Simulation summary

1. O2 on Ru(0001) with 3/8 ML of preadsorbed O away from the pair: r2SCAN (VASP) O2 dissociation barrier 0.00 eV, O2 dissociative adsorption energy -4.13 eV, work function before O2 arrives 5.52 eV
2. O2 on Os(0001) precovered with 1/2 ML O under -4.8% strain: PET-MAD (a learned potential) O2 dissociation barrier 0.00 eV, O2 dissociative adsorption energy -4.70 eV
3. O2 on Zr(0001) in the presence of 1/2 ML of O adatoms: HSE06 (our DFT code) O2 dissociation barrier 0.00 eV, O2 dissociative adsorption energy -11.1 eV, work function before O2 arrives 4.05 eV
4. O2 on a Pt monolayer on Ru(0001) with 1/2 ML of preadsorbed O: PET-MAD (a learned potential) O2 dissociation barrier 0.06 eV, O2 dissociative adsorption energy 0.0603 eV
5. O2 on W(110) at +2% strain, with oxygen at 1/4 ML: the mean of r2SCAN and BEEF-vdW O2 dissociation barrier 0.00 eV, O2 dissociative adsorption energy -7.94 eV, work function before O2 arrives 4.83 eV
6. O2 on Nb(110) in the presence of 1/2 ML of O adatoms: BEEF-vdW (Quantum ESPRESSO, free layers: 2, layers: 4) O2 dissociation barrier 0.00 eV, O2 dissociative adsorption energy -7.95 eV, work function before O2 arrives 5.16 eV
7. O2 on Os_ML/Co(0001) (ε = +8%, θO = 3/4 ML): the mean of r2SCAN and BEEF-vdW O2 dissociation barrier 0.92 eV, O2 dissociative adsorption energy -2.49 eV
8. O2 on a monolayer of Au on Nb(110) at +8% strain, with oxygen at 1/4 ML: PET-MAD (a learned potential) O2 dissociation barrier 0.00 eV, O2 dissociative adsorption energy -8.66 eV
9. O2 on Re(0001) with 3/8 ML of preadsorbed O away from the pair: the mean of r2SCAN and BEEF-vdW O2 dissociation barrier 0.00 eV, O2 dissociative adsorption energy -6.32 eV, work function before O2 arrives 5.53 eV
10. O2 on a Pt monolayer on Ir(111) with 3/8 ML of preadsorbed O next to the pair: BEEF-vdW (VASP) O2 dissociation barrier 0.79 eV, O2 dissociative adsorption energy 0.735 eV, work function before O2 arrives 6.45 eV
11. O2 on a Rh monolayer on Ir(111) with 1/2 ML of preadsorbed O: the mean of r2SCAN and BEEF-vdW O2 dissociation barrier 0.34 eV, O2 dissociative adsorption energy -1.83 eV, work function before O2 arrives 6.39 eV
12. O2 on a monolayer of Os on Pt(111) at -4.8% strain, with oxygen at 3/4 ML: PET-MAD (a learned potential) O2 dissociation barrier 0.00 eV, O2 dissociative adsorption energy -4.90 eV
13. O2 on a monolayer of Zn on Ir(111) at -4.5% strain, bare: PET-MAD (a learned potential) O2 dissociation barrier 0.00 eV, O2 dissociative adsorption energy -5.79 eV
14. O2 on Re_ML/Os(0001) (ε = -4.5%, θO = 1/2 ML): PET-MAD (a learned potential) O2 dissociation barrier 0.00 eV, O2 dissociative adsorption energy -7.36 eV